At the binary-encounter-Bethe (BEB) theory on G0W0 levels//ωB97X-D3(BJ) level, gaseous Co(tBu-dad) (name: (1,4-di-tert-butyl-1,4-diazabutadiene)cobalt) (remark: not checked against measurements; a ground state's spin is unsure) shows a total electron-impact ionization cross section at 50 eV of 37.0 Å², a total electron-impact ionization cross section at 70 eV of 39.1 Å², a total electron-impact ionization cross section at 100 eV of 38.3 Å², a total electron-impact ionization cross section at 200 eV of 31.1 Å², a total electron-impact ionization cross section at 500 eV of 18.7 Å² and a total electron-impact ionization cross section at 1000 eV of 11.5 Å².

At the binary-encounter-Bethe (BEB) theory on Hartree-Fock orbitals with an ωB97M-V threshold level, gaseous Y(NHMe)3 (name: tris(methylamido)yttrium) (remark: not checked against measurements) shows a total electron-impact ionization cross section at 50 eV of 19.4 Å², a total electron-impact ionization cross section at 70 eV of 20.6 Å², a total electron-impact ionization cross section at 100 eV of 20.1 Å², a total electron-impact ionization cross section at 200 eV of 16.0 Å², a total electron-impact ionization cross section at 500 eV of 9.39 Å² and a total electron-impact ionization cross section at 1000 eV of 5.69 Å².

At the binary-encounter-Bethe (BEB) theory on G0W0 levels//ωB97X-D3(BJ) level, gaseous CoCp(CO)(NH3) (name: ammine(carbonyl)(cyclopentadienyl)cobalt) (remark: not checked against measurements; a ground state's spin is unsure) shows a total electron-impact ionization cross section at 50 eV of 21.6 Å², a total electron-impact ionization cross section at 70 eV of 23.3 Å², a total electron-impact ionization cross section at 100 eV of 23.3 Å², a total electron-impact ionization cross section at 200 eV of 19.5 Å², a total electron-impact ionization cross section at 500 eV of 12.1 Å² and a total electron-impact ionization cross section at 1000 eV of 7.54 Å².

At the binary-encounter-Bethe (BEB) theory on G0W0 levels//ωB97X-D3(BJ) level, gaseous Ru(Me-amd)2(CO) (name: carbonylbis(N,N'-dimethylacetamidinato)ruthenium) (remark: not checked against measurements) shows a total electron-impact ionization cross section at 50 eV of 41.2 Å², a total electron-impact ionization cross section at 70 eV of 43.5 Å², a total electron-impact ionization cross section at 100 eV of 42.4 Å², a total electron-impact ionization cross section at 200 eV of 33.9 Å², a total electron-impact ionization cross section at 500 eV of 20.0 Å² and a total electron-impact ionization cross section at 1000 eV of 12.2 Å².

At the binary-encounter-Bethe (BEB) theory on G0W0 levels//ωB97X-D3(BJ) level, gaseous Ta(NMe2)4 (name: tetrakis(dimethylamido)tantalum) (remark: not checked against measurements) shows a total electron-impact ionization cross section at 50 eV of 40.8 Å², a total electron-impact ionization cross section at 70 eV of 42.6 Å², a total electron-impact ionization cross section at 100 eV of 41.1 Å², a total electron-impact ionization cross section at 200 eV of 32.3 Å², a total electron-impact ionization cross section at 500 eV of 18.8 Å² and a total electron-impact ionization cross section at 1000 eV of 11.3 Å².

According to binary-encounter-Bethe (BEB) theory on G0W0 levels//ωB97X-D3(BJ), gaseous Ti(NH2)(NMe2)2 (name: amidobis(dimethylamido)titanium) (remark: not checked against measurements) has a total electron-impact ionization cross section at 50 eV of 23.8 Å², a total electron-impact ionization cross section at 70 eV of 25.1 Å², a total electron-impact ionization cross section at 100 eV of 24.4 Å², a total electron-impact ionization cross section at 200 eV of 19.4 Å², a total electron-impact ionization cross section at 500 eV of 11.4 Å² and a total electron-impact ionization cross section at 1000 eV of 6.94 Å².

At the binary-encounter-Bethe (BEB) theory on G0W0 levels//ωB97X-D3(BJ) level, gaseous AlH(SiH3) (name: hydrido(silyl)aluminium) (remark: not checked against measurements) shows a total electron-impact ionization cross section at 50 eV of 9.43 Å², a total electron-impact ionization cross section at 70 eV of 9.10 Å², a total electron-impact ionization cross section at 100 eV of 8.18 Å², a total electron-impact ionization cross section at 200 eV of 5.79 Å², a total electron-impact ionization cross section at 500 eV of 3.11 Å² and a total electron-impact ionization cross section at 1000 eV of 1.82 Å².

At the binary-encounter-Bethe (BEB) theory on G0W0 levels//ωB97X-D3(BJ) level, gaseous LiMe (name: methyllithium) (remark: not checked against measurements) shows a total electron-impact ionization cross section at 50 eV of 6.70 Å², a total electron-impact ionization cross section at 70 eV of 6.59 Å², a total electron-impact ionization cross section at 100 eV of 6.06 Å², a total electron-impact ionization cross section at 200 eV of 4.47 Å², a total electron-impact ionization cross section at 500 eV of 2.49 Å² and a total electron-impact ionization cross section at 1000 eV of 1.48 Å².

At the binary-encounter-Bethe (BEB) theory on G0W0 levels//ωB97X-D3(BJ) level, gaseous Fe(iPr-amd) (name: (N,N'-diisopropylacetamidinato)iron) (remark: not checked against measurements; a ground state's spin is unsure) shows a total electron-impact ionization cross section at 50 eV of 29.0 Å², a total electron-impact ionization cross section at 70 eV of 30.7 Å², a total electron-impact ionization cross section at 100 eV of 30.1 Å², a total electron-impact ionization cross section at 200 eV of 24.4 Å², a total electron-impact ionization cross section at 500 eV of 14.6 Å² and a total electron-impact ionization cross section at 1000 eV of 8.95 Å².

According to binary-encounter-Bethe (BEB) theory on G0W0 levels//ωB97X-D3(BJ), gaseous TaF (name: tantalum monofluoride) (remark: not checked against measurements) has a total electron-impact ionization cross section at 50 eV of 7.61 Å², a total electron-impact ionization cross section at 70 eV of 7.63 Å², a total electron-impact ionization cross section at 100 eV of 7.22 Å², a total electron-impact ionization cross section at 200 eV of 5.65 Å², a total electron-impact ionization cross section at 500 eV of 3.34 Å² and a total electron-impact ionization cross section at 1000 eV of 2.04 Å².

According to binary-encounter-Bethe (BEB) theory on G0W0 levels//ωB97X-D3(BJ), gaseous Rh(Me-amd)2 (name: bis(N,N'-dimethylacetamidinato)rhodium) (remark: not checked against measurements) has a total electron-impact ionization cross section at 50 eV of 39.6 Å², a total electron-impact ionization cross section at 70 eV of 41.6 Å², a total electron-impact ionization cross section at 100 eV of 40.3 Å², a total electron-impact ionization cross section at 200 eV of 32.0 Å², a total electron-impact ionization cross section at 500 eV of 18.8 Å² and a total electron-impact ionization cross section at 1000 eV of 11.4 Å².

At the binary-encounter-Bethe (BEB) theory on G0W0 levels//ωB97X-D3(BJ) level, gaseous HfCp (name: (cyclopentadienyl)hafnium) (remark: not checked against measurements) shows a total electron-impact ionization cross section at 50 eV of 18.7 Å², a total electron-impact ionization cross section at 70 eV of 18.8 Å², a total electron-impact ionization cross section at 100 eV of 17.6 Å², a total electron-impact ionization cross section at 200 eV of 13.4 Å², a total electron-impact ionization cross section at 500 eV of 7.66 Å² and a total electron-impact ionization cross section at 1000 eV of 4.60 Å².

According to binary-encounter-Bethe (BEB) theory on G0W0 levels//ωB97X-D3(BJ), gaseous V(NH2)2 (name: diamidovanadium) (remark: not checked against measurements) has a total electron-impact ionization cross section at 50 eV of 10.2 Å², a total electron-impact ionization cross section at 70 eV of 10.8 Å², a total electron-impact ionization cross section at 100 eV of 10.6 Å², a total electron-impact ionization cross section at 200 eV of 8.64 Å², a total electron-impact ionization cross section at 500 eV of 5.22 Å² and a total electron-impact ionization cross section at 1000 eV of 3.21 Å².

According to binary-encounter-Bethe (BEB) theory on G0W0 levels//ωB97X-D3(BJ), gaseous Mn(EtCp)2 (name: bis(ethylcyclopentadienyl)manganese) (remark: not checked against measurements; a ground state's spin is unsure) has a total electron-impact ionization cross section at 50 eV of 39.0 Å², a total electron-impact ionization cross section at 70 eV of 41.1 Å², a total electron-impact ionization cross section at 100 eV of 40.0 Å², a total electron-impact ionization cross section at 200 eV of 32.0 Å², a total electron-impact ionization cross section at 500 eV of 19.0 Å² and a total electron-impact ionization cross section at 1000 eV of 11.6 Å².

At the binary-encounter-Bethe (BEB) theory on G0W0 levels//ωB97X-D3(BJ) level, gaseous CrCp (name: (cyclopentadienyl)chromium) (remark: not checked against measurements) shows a total electron-impact ionization cross section at 50 eV of 17.2 Å², a total electron-impact ionization cross section at 70 eV of 18.0 Å², a total electron-impact ionization cross section at 100 eV of 17.5 Å², a total electron-impact ionization cross section at 200 eV of 14.1 Å², a total electron-impact ionization cross section at 500 eV of 8.44 Å² and a total electron-impact ionization cross section at 1000 eV of 5.17 Å².

At the binary-encounter-Bethe (BEB) theory on G0W0 levels//ωB97X-D3(BJ) level, gaseous ZrCl2 (name: zirconium dichloride) (remark: not checked against measurements) shows a total electron-impact ionization cross section at 50 eV of 12.2 Å², a total electron-impact ionization cross section at 70 eV of 12.4 Å², a total electron-impact ionization cross section at 100 eV of 11.7 Å², a total electron-impact ionization cross section at 200 eV of 8.94 Å², a total electron-impact ionization cross section at 500 eV of 5.08 Å² and a total electron-impact ionization cross section at 1000 eV of 3.04 Å².

At the binary-encounter-Bethe (BEB) theory on G0W0 levels//ωB97X-D3(BJ) level, gaseous TaCl3(NMe2) (name: trichloro(dimethylamido)tantalum) (remark: not checked against measurements) shows a total electron-impact ionization cross section at 50 eV of 22.7 Å², a total electron-impact ionization cross section at 70 eV of 23.7 Å², a total electron-impact ionization cross section at 100 eV of 22.7 Å², a total electron-impact ionization cross section at 200 eV of 17.7 Å², a total electron-impact ionization cross section at 500 eV of 10.2 Å² and a total electron-impact ionization cross section at 1000 eV of 6.16 Å².

According to binary-encounter-Bethe (BEB) theory on G0W0 levels//ωB97X-D3(BJ), gaseous InH(OtBu) (name: (tert-butoxo)hydridoindium) (remark: not checked against measurements) has a total electron-impact ionization cross section at 50 eV of 17.6 Å², a total electron-impact ionization cross section at 70 eV of 18.6 Å², a total electron-impact ionization cross section at 100 eV of 18.2 Å², a total electron-impact ionization cross section at 200 eV of 14.7 Å², a total electron-impact ionization cross section at 500 eV of 8.83 Å² and a total electron-impact ionization cross section at 1000 eV of 5.41 Å².

According to binary-encounter-Bethe (BEB) theory on G0W0 levels//ωB97X-D3(BJ), gaseous PbMe (name: methyllead) (remark: not checked against measurements; too low, as an outer core shell is left out) has a total electron-impact ionization cross section at 50 eV of 8.84 Å², a total electron-impact ionization cross section at 70 eV of 8.57 Å², a total electron-impact ionization cross section at 100 eV of 7.76 Å², a total electron-impact ionization cross section at 200 eV of 5.59 Å², a total electron-impact ionization cross section at 500 eV of 3.06 Å² and a total electron-impact ionization cross section at 1000 eV of 1.80 Å².

At the binary-encounter-Bethe (BEB) theory on G0W0 levels//ωB97X-D3(BJ) level, gaseous Rh(Me-amd)(CO) (name: carbonyl(N,N'-dimethylacetamidinato)rhodium) (remark: not checked against measurements) shows a total electron-impact ionization cross section at 50 eV of 25.2 Å², a total electron-impact ionization cross section at 70 eV of 26.7 Å², a total electron-impact ionization cross section at 100 eV of 26.2 Å², a total electron-impact ionization cross section at 200 eV of 21.1 Å², a total electron-impact ionization cross section at 500 eV of 12.6 Å² and a total electron-impact ionization cross section at 1000 eV of 7.69 Å².

According to binary-encounter-Bethe (BEB) theory on Hartree-Fock orbitals with an ωB97M-V threshold, gaseous Pd(OH)(Me-amd) (name: (N,N'-dimethylacetamidinato)(hydroxo)palladium) (remark: not checked against measurements) has a total electron-impact ionization cross section at 50 eV of 18.5 Å², a total electron-impact ionization cross section at 70 eV of 20.2 Å², a total electron-impact ionization cross section at 100 eV of 20.2 Å², a total electron-impact ionization cross section at 200 eV of 16.8 Å², a total electron-impact ionization cross section at 500 eV of 10.2 Å² and a total electron-impact ionization cross section at 1000 eV of 6.28 Å².

At the binary-encounter-Bethe (BEB) theory on G0W0 levels//ωB97X-D3(BJ) level, gaseous Nb(SH)3 (name: tris(sulfanyl)niobium) (remark: not checked against measurements) shows a total electron-impact ionization cross section at 50 eV of 18.6 Å², a total electron-impact ionization cross section at 70 eV of 18.7 Å², a total electron-impact ionization cross section at 100 eV of 17.4 Å², a total electron-impact ionization cross section at 200 eV of 13.1 Å², a total electron-impact ionization cross section at 500 eV of 7.33 Å² and a total electron-impact ionization cross section at 1000 eV of 4.36 Å².

According to binary-encounter-Bethe (BEB) theory on G0W0 levels//ωB97X-D3(BJ), gaseous WO(NMe2) (name: (dimethylamido)oxotungsten) (remark: not checked against measurements) has a total electron-impact ionization cross section at 50 eV of 15.0 Å², a total electron-impact ionization cross section at 70 eV of 15.8 Å², a total electron-impact ionization cross section at 100 eV of 15.4 Å², a total electron-impact ionization cross section at 200 eV of 12.3 Å², a total electron-impact ionization cross section at 500 eV of 7.30 Å² and a total electron-impact ionization cross section at 1000 eV of 4.44 Å².

At the binary-encounter-Bethe (BEB) theory on G0W0 levels//ωB97X-D3(BJ) level, gaseous Fe(CO)4 (name: tetracarbonyliron) (remark: not checked against measurements; a ground state's spin is unsure) shows a total electron-impact ionization cross section at 50 eV of 13.7 Å², a total electron-impact ionization cross section at 70 eV of 15.5 Å², a total electron-impact ionization cross section at 100 eV of 16.0 Å², a total electron-impact ionization cross section at 200 eV of 14.1 Å², a total electron-impact ionization cross section at 500 eV of 9.13 Å² and a total electron-impact ionization cross section at 1000 eV of 5.77 Å².

According to binary-encounter-Bethe (BEB) theory on G0W0 levels//ωB97X-D3(BJ), gaseous TaHCl3 (name: trichlorohydridotantalum) (remark: not checked against measurements) has a total electron-impact ionization cross section at 50 eV of 14.8 Å², a total electron-impact ionization cross section at 70 eV of 15.3 Å², a total electron-impact ionization cross section at 100 eV of 14.6 Å², a total electron-impact ionization cross section at 200 eV of 11.3 Å², a total electron-impact ionization cross section at 500 eV of 6.47 Å² and a total electron-impact ionization cross section at 1000 eV of 3.88 Å².

At the binary-encounter-Bethe (BEB) theory on G0W0 levels//ωB97X-D3(BJ) level, gaseous MoMe(CO)2 (name: dicarbonyl(methyl)molybdenum) (remark: not checked against measurements) shows a total electron-impact ionization cross section at 50 eV of 15.7 Å², a total electron-impact ionization cross section at 70 eV of 16.6 Å², a total electron-impact ionization cross section at 100 eV of 16.3 Å², a total electron-impact ionization cross section at 200 eV of 13.1 Å², a total electron-impact ionization cross section at 500 eV of 7.83 Å² and a total electron-impact ionization cross section at 1000 eV of 4.78 Å².

According to binary-encounter-Bethe (BEB) theory on G0W0 levels//ωB97X-D3(BJ), gaseous Sb(SiMe3)2 (name: bis(trimethylsilyl)antimony) (remark: not checked against measurements) has a total electron-impact ionization cross section at 50 eV of 32.0 Å², a total electron-impact ionization cross section at 70 eV of 32.5 Å², a total electron-impact ionization cross section at 100 eV of 30.5 Å², a total electron-impact ionization cross section at 200 eV of 22.9 Å², a total electron-impact ionization cross section at 500 eV of 12.9 Å² and a total electron-impact ionization cross section at 1000 eV of 7.69 Å².

According to binary-encounter-Bethe (BEB) theory on G0W0 levels//ωB97X-D3(BJ), gaseous Ru(EtCp)Et(CO) (name: carbonyl(ethyl)(ethylcyclopentadienyl)ruthenium) (remark: not checked against measurements) has a total electron-impact ionization cross section at 50 eV of 32.7 Å², a total electron-impact ionization cross section at 70 eV of 34.4 Å², a total electron-impact ionization cross section at 100 eV of 33.4 Å², a total electron-impact ionization cross section at 200 eV of 26.6 Å², a total electron-impact ionization cross section at 500 eV of 15.6 Å² and a total electron-impact ionization cross section at 1000 eV of 9.48 Å².

At the binary-encounter-Bethe (BEB) theory on G0W0 levels//ωB97X-D3(BJ) level, gaseous MoCpH2 (name: (cyclopentadienyl)dihydridomolybdenum) (remark: not checked against measurements) shows a total electron-impact ionization cross section at 50 eV of 18.1 Å², a total electron-impact ionization cross section at 70 eV of 18.7 Å², a total electron-impact ionization cross section at 100 eV of 18.0 Å², a total electron-impact ionization cross section at 200 eV of 14.1 Å², a total electron-impact ionization cross section at 500 eV of 8.17 Å² and a total electron-impact ionization cross section at 1000 eV of 4.94 Å².

At the binary-encounter-Bethe (BEB) theory on G0W0 levels//ωB97X-D3(BJ) level, gaseous AlCl(NMe3) (name: chloro(trimethylamine)aluminium) (remark: not checked against measurements) shows a total electron-impact ionization cross section at 50 eV of 18.3 Å², a total electron-impact ionization cross section at 70 eV of 18.8 Å², a total electron-impact ionization cross section at 100 eV of 17.8 Å², a total electron-impact ionization cross section at 200 eV of 13.6 Å², a total electron-impact ionization cross section at 500 eV of 7.78 Å² and a total electron-impact ionization cross section at 1000 eV of 4.66 Å².

At the binary-encounter-Bethe (BEB) theory on G0W0 levels//ωB97X-D3(BJ) level, gaseous LuCl (name: lutetium monochloride) (remark: not checked against measurements) shows a total electron-impact ionization cross section at 50 eV of 8.86 Å², a total electron-impact ionization cross section at 70 eV of 8.96 Å², a total electron-impact ionization cross section at 100 eV of 8.52 Å², a total electron-impact ionization cross section at 200 eV of 6.80 Å², a total electron-impact ionization cross section at 500 eV of 4.33 Å² and a total electron-impact ionization cross section at 1000 eV of 2.86 Å².